Computed values

With PBEsol, we obtain for Ruddlesden-Popper Ba2SnO4 [I4/mmm] (+3% uniaxial strain along [100]) an energy relative to the unstrained cell of 6.539 meV/atom and a uniaxial stress, positive in tension of 4.342 GPa.
Calculations on Mg3BN3 [P63/mmc] (-0.5% biaxial strain in the (11-20) plane) with PET-OMat-S (machine-learned potential) yield an energy relative to the unstrained cell of 0.337 meV/atom and a mean in-plane stress, positive in tension of -0.846 GPa.
Calculations on trigonal MgCdSTe [P3m1, No. 156] (+1% uniaxial strain along [0001], other dimensions held) with optPBE-vdW yield an energy relative to the unstrained cell of 0.541 meV/atom and a uniaxial stress, positive in tension of 0.711 GPa.
With BEEF-vdW, we obtain for CaZnGa2Al [I-4m2] (+3% biaxial strain in the (001) plane) (remark: doubtful) an energy relative to the unstrained cell of 11.04 meV/atom.